Computed values

Formula, Symmetry, Functional, Density of states within about 0.2 eV of the Fermi energy [states/eV per atom]
CaPdAl6, P4/mmm, HISS, 0.246